First-principles data

Crystal & Symmetry & System & Method & Remark & Result \\
\hline
bare Co(0001) & - & surface Co atom (bonded to 2 H and 9 Co; 0.1 Å above the adsorbate-free surface's top heavy atom; one of 2 alike) beside reacted H2 (split into 2 × H (on Co)), coverage 1.19 per nm² & r²SCAN+rVV10 & other products may be lower & d_Co-H 1.79 angstrom; d_min(Co–Co) 2.44 angstrom; longest Co–Co bond length 2.52 angstrom \\
α-Al2O3 & R-3c & Co on Al's site & HSE06 & less sure for a partly filled d or f shell; the host's gap may be too narrow; this method missed its lab check & trap level E_t − E_v (1+/0) 1.11 eV; trap depth E_c − E_t (1+/0) 7.00 eV; trap level E_t − E_v (0/1−) 3.23 eV; trap depth E_c − E_t (0/1−) 4.88 eV; trap level E_t − E_v (1−/2−) 6.84 eV; trap depth E_c − E_t (1−/2−) 1.27 eV \\
Ni substituting for Ti at the (011) twin boundary in C54 TiSi2 & - & 3.53 solute atoms per nm², with a the shortest axis and c the longest & r²SCAN + Landauer transport & this method missed its lab check on pure metals' clean boundaries; may not be converged & solute-induced increase in specific grain boundary resistance 1.47 fΩ m²; Sharvin-corrected specific resistance 2.30 fΩ m²; mean probability of electron backscattering at the interface 58.4 %; ballistic Landauer conductance per unit area 0.2542 ×10¹⁵ S/m² \\
Si28B6P4O75 glass (a borophosphosilicate with Si, B and P in the atomic proportions 14:3:2) & - & reaction P-O + HF → P-F + H-O of one molecule with one P-O bond, at one 1.57 Å bond picked for a low transition state and for a low product, with the attacked P bonded to 4 O, and the leaving O to 1 P and 1 Si at an angle of 151° to the bond, with the molecule beside it, before it reacts & r²SCAN+rVV10 & the glass is a bond-switching model & interatomic distance from the attacked P center to the leaving-group O 1.55 angstrom; distance between the attacked P and the F of the molecule 3.14 angstrom; d(F_molecule–H_transferred) 0.97 angstrom; internuclear distance r from the migrating H to the leaving-group O 3.88 angstrom \\
a C vacancy near the interface of SiO2 on 4H-SiC(11-20) & - & 3.8 Å into the 4H-SiC from interface 1, at a site bonded to 4 Si, Fermi level at the VBM of 4H-SiC, against graphite & HISS & one site in one model; not checked against measurements & formation energy of the defect with charge q = +2 1.50 eV; formation energy of the defect with charge q = +1 3.32 eV; formation energy of the defect with charge q = 0 5.31 eV; formation energy of the defect with charge q = -1 8.56 eV; formation energy of the defect with charge q = -2 11.81 eV \\
silicon oxidation by aqueous H2O2 in the cluster approximation (Si-Si bond of Si(SiH3)2F-SiH3) & - & with 3 extra water molecules treated explicitly, 1 mol L⁻¹ etchant, oxidation via a multistep mechanism & ωB97M-V/SMD//B3LYP-D4 & this method missed its lab check & ΔG‡(25 °C, largest rise from reactants or any earlier minimum) 73.3 kJ mol⁻¹; log10 of the Eyring rate constant per bond (s⁻¹) at 25 °C and 1 M etchant 0.0; common logarithm of the per-bond second-order rate constant k_2 in L mol⁻¹ s⁻¹ (Eyring theory, 25 °C, infinite dilution) 0.0 \\
CrB-type NiB & - & - & TASK & not checked against measurements & ballistic conductance per unit area across the (111) plane 0.692 ×10¹⁵ S/m²; direction-averaged specific Sharvin conductance 0.708 ×10¹⁵ S/m² \\
amorphous mixed oxide of indium, gallium and zinc in the atomic proportions 4:2:3 & - & O atom (bonded to 1 In, 1 Ga and 1 Zn; 2.75 Å from the defect) at an O vacancy (charge +2; the missing O was bonded to 2 In, 1 Ga and 1 Zn; nearest metals Zn at 2.0 Å, In at 2.3 Å, In at 2.4 Å, Ga at 2.5 Å and Ga at 2.7 Å) & r²SCAN & not checked against measurements; a learned potential made the glass; without the cell's charged background, about 0.2 eV higher per unit of positive charge; with the core hole its sign may differ & initial-state O 1s binding energy relative to the average for oxygen in the defect-free film 0.01 eV; initial-state O 1s core-level shift (CLS) from the same atom's binding energy in the pristine structure 0.35 eV \\
anatase cell of 12 TiO2 units with 4 Mg and 8 Ta occupying Ti positions & - & stress-free P-1 cell, most stable atomic arrangement found, axes from the ideal anatase lattice (a ≤ b), evaluated for a single domain at 0 K with strain clamped & LDA & the same calculation in r2SCAN+rVV10 missed its lab check & isotropic average of the static dielectric tensor 18.1; static dielectric constant along a 19.2; static permittivity in the b direction 22.5; static ε_r along c 12.5 \\
an isolated pair of neutral K and As atoms & - & lowest electronic state found, positive if the As end is positive & scalar-relativistic r²SCAN & - & dipole moment at a separation of 1.1 Å -4.76 D; dipole moment at a separation of 1.2 Å -4.99 D; dipole moment at a separation of 1.3 Å -5.21 D; dipole moment at a separation of 1.4 Å -5.42 D; dipole moment at a separation of 1.5 Å -5.61 D; dipole moment at a separation of 1.6 Å -5.78 D \\
3-layer stack of BN in Ab Ca Ab stacking & - & site order: bottom to top, uppercase = anion & rev-vdW-DF2 & not checked against measurements & VBM relative to the vacuum level above -5.948 eV; CB edge position vs. top vacuum level -1.548 eV \\
AlCl3 adsorbed on the clean anatase TiO2(101) surface & - & adsorbed as the whole molecule, 0.86 per square nanometre & r²SCAN+rVV10 & not checked against measurements; counts from the monomer, though the vapour can be largely dimers & adsorption energy, negative when adsorption is favourable -2.72 eV \\
amorphous oxide of Ga and Zn in the atomic ratio 1:2 & - & O atom (bonded to 4 Zn; 2.89 Å from the defect) at an O vacancy holding two H (charge 0; as two H on metals; the missing O was bonded to 1 Ga and 3 Zn; nearest metals Zn at 1.6 Å, Ga at 1.9 Å, Zn at 1.9 Å, Zn at 3.0 Å and Zn at 3.2 Å) & HSE06 on r²SCAN geometries & such values missed their lab check; a learned potential made the glass & ¹⁷O QCC (C_Q) 2.54 MHz \\
cubic AlN & F-43m & Al-site Tl at the (111) ISF, net charge 0 e & PBEsol on rescaled r²SCAN geometries (VASP) & not checked against measurements & segregation energy at the site closest to the fault plane (negative = bound) 0.256 eV; E_seg at the most stable site near the fault, negative for binding -0.003 eV \\
one H atom on free-standing graphene with a six-atom hole (one ring) & - & at its landing site & RPBE-D3(0) on r²SCAN+rVV10 geometries & - & M_tot (spin) 1 μ_B; size of the largest atomic moment that opposes the main one (in its PAW sphere) 0.52 μB; size of the largest atomic moment (in its PAW sphere) 0.52 μB \\
prereaction complex for Si(CH3)3(OCH3)(g) + Si(NH2)(OSiH3)3(g) → Si(CH3)3(NH2)(g) + Si(OCH3)(OSiH3)3(g) & - & singlet; second reactant: a molecular model of an amino group on oxide; surface modeled: silicon oxynitride & ωB97X-D3(BJ) & - & Si–O distance (bond broken in the reaction) 1.67 angstrom; Mayer bond order of the Si–O bond broken in the reaction 1.00; Si–N distance (bond broken in the reaction) 1.69 angstrom; Mayer bond order of the Si–N bond broken in the reaction 1.31; d(Si–N) for the bond formed by the reaction 4.14 angstrom; Mayer bond order of the new Si–N bond made by the reaction 0.00 \\
gas-phase dipolar dissociation e⁻ + Ge(O)H2 → GeH2⁺ (ion–neutral complex) + O⁻ + e⁻ & - & - & ωB97M-V//ωB97X-D3(BJ) & not checked against measurements; unsure, as CCSD(T) disagrees & thermochemical onset at 0 K 11.67 eV \\
monoclinic HfZrO4 & Pc & yttrium substitutional on hafnium, -1 charge state, polar o-phase, Hf and Zr ordered on alternate (001) planes & r²SCAN & such values missed their lab check & initial-state chemical shift of the oxygen 1s binding energy for one atom 3.5 Å from the centre of the defect, referenced to the perfect lattice -0.15 eV \\
amorphous oxide of Ga and Zn in the atomic ratio 1:1 & - & O atom (neighbours Ga at 1.88 Å (which has 4 O), Ga at 1.91 Å (4 O), Ga at 1.92 Å (4 O); 2.91 Å from the defect) at an O vacancy (charge +1; the missing O was bonded to 1 Ga and 2 Zn; nearest metals Ga at 1.6 Å, Zn at 1.6 Å, Zn at 2.5 Å, Ga at 3.3 Å and Ga at 3.3 Å) & LAK on r²SCAN geometries & a learned potential made the glass; this form is never the stable one in HSE06 & atomic s spin population ρ_s in the PAW sphere 0.010 electrons; on-site p spin magnetisation within the PAW radius 0.064 electrons \\
the gas-phase dissociative electron attachment e⁻ + F3NO → NF3 + O⁻ & - & - & CCSD(T)//ωB97X-D3(BJ) & not checked against measurements & thermochemical onset at 0 K 1.41 eV \\
aqueous Si-N scission of Si(OH)3-N(SiH3)2 (SiN cluster model) by 2 HF & - & reactants plus 3 explicit H2O, preformed etchant complex conc. 1 M, associative mechanism & LC-ωPBE-D3(BJ)/SMD//B3LYP-D4 & this method missed its lab check & Gibbs energy of the fourth transition state relative to the separated reactants (Si-N breaks and 2 H transfers, 25 °C) 54.1 kJ/mol; ΔG_PC relative to isolated reactants (T = 25 °C) -11.4 kJ mol⁻¹ \\
adsorbed copper cluster of 6 atoms on single-layer MoS2 & - & most stable 3D or vertical isomer & r²SCAN+rVV10 & - & smallest Cu-Cu separation within the cluster 2.34 angstrom; d_min to surface S 2.22 angstrom; q_B(cluster) 0.85 e; sum of the Hirshfeld spin moments of the cluster atoms 0.0 μ_B; cluster/support interaction energy with the isolated cluster kept at its adsorbed geometry (positive for attraction) 4.00 eV \\
hydroxylated m-ZrO2(-111) with 4.5 × 10¹⁴ bridging OH/cm² & - & tricarbonyl(trimethylenemethane)ruthenium adsorbed on a full inhibitor layer of butanethiol (bound by BuSH + OH* → C4H9S* + H2O; 3.0 per nm²), less one molecule per cell,, 1.33 nm² supercell & transition-state theory on r²SCAN+rVV10 & not checked against measurements; with estimated vibrations & Arrhenius E_a for molecular desorption at 250 °C 0.92 eV; log10 of the prefactor of molecular desorption in s⁻¹ at 250 °C 18.0; lg(k_des/s⁻¹), molecular desorption, T = 150 °C 7.0; lg(k_des/s⁻¹), molecular desorption, T = 250 °C 9.2; lg(k_des/s⁻¹), molecular desorption, T = 350 °C 10.6 \\
amorphous InGaZnO4 (a-InGaZnO4) & - & Zn atom (bonded to 4 O; 3.59 Å from the defect) at interstitial H (charge -1; as H on metal; nearest metals Zn at 1.6 Å, Ga at 1.9 Å, Zn at 2.7 Å, Zn at 3.0 Å and Zn at 3.6 Å) & HSE06 on r²SCAN geometries & such values missed their lab check; a learned potential made the glass; usually not the lowest form at this charge & nuclear quadrupole coupling constant C_Q of ⁶⁷Zn 21.0 MHz \\
the reaction CHCHCHCHCHCHCC* → CHCHCHCC* + CHCHCH* on Cu(111) & - & - & optB88-vdW//rev-vdW-DF2 & not checked against measurements & Δ_rE for separately adsorbed species 1.23 eV \\
gaseous Cr(triaz)3 & - & triaz: 1,3-diisopropyltriazenido & ωB97M-V//PBE0-D3(BJ) & - & ground-state multiplicity 4 \\
surface reaction MoOCl3* + B* ⟶ MoOCl2* + BCl* on the Mo(110) slab & - & - & rev-vdW-DF2 & this method missed its lab check; only an estimate, as no saddle converged & E_a relative to separately adsorbed reactants 1.13 eV \\
gas-phase fragmentation reaction [MoCl2(NH2)]⁺ → [NH2]⁺ + MoCl2 & - & - & ωB97M-V//ωB97X-D3(BJ) & not checked against measurements & fragmentation energy at 0 K 6.40 eV \\
amorphous oxide of In and Zn in the atomic ratio 1:3 & - & O atom (bonded to 2 In and 2 Zn; 3.46 Å from the defect) at an O vacancy (charge +2; the missing O was bonded to 4 Zn; nearest metals Zn at 2.4 Å, Zn at 2.5 Å, Zn at 2.6 Å, Zn at 2.6 Å and Zn at 3.3 Å) & r²SCAN & not checked against measurements; a learned potential made the glass; includes a lasting rearrangement of the glass; without the cell's charged background, about 0.2 eV higher per unit of positive charge; with the core hole its sign may differ & initial-state O 1s binding energy relative to the average for oxygen in the defect-free film 0.31 eV; initial-state O 1s core-level shift (CLS) from the same atom's binding energy in the pristine structure 0.32 eV \\
O vacancy near the (0001)-oriented 4H-SiC/Al2O3 interface & - & 0.5 Å into the amorphous Al2O3 from interface 2, the C face, (000-1), of 4H-SiC against Al2O3, at a site bonded to 1 Al + 1 C, Fermi level at the VBM of 4H-SiC, against O2 molecules & HSE06 & one site in one model; a lower structure may be missing; not checked against measurements & formation energy of the defect with charge q = +2 2.82 eV \\
bare W(110) & - & reaction Hf(NMe2)4 → C8H23HfN4* + H* (by C-H scission; Hf(NMe2)4 = tetrakis(dimethylamido)hafnium) at a full inhibitor layer of C6H6 (bound by C6H6 → C6H5* + ½ H2; 2.7 per nm²), 1.48 nm² cell & optB88-vdW//r²SCAN+rVV10 & not checked against measurements; a product has no bond to the surface, and might desorb & reaction energy with the products still adsorbed, referenced to the separated reactants 0.07 eV \\
bare TiN(100) & - & inhibitor layer of 1,2-ethanedithiol (bound by ethanedithiol → C2H5S2* + ½ H2), 1.78 nm² cell & optB88-vdW//r²SCAN+rVV10 & r2SCAN+rVV10 missed its lab check on layers' densities and losses; its electronic state is in doubt & differential reaction energy per molecule between coverages of 3.4 and 3.9 nm⁻² -0.77 eV \\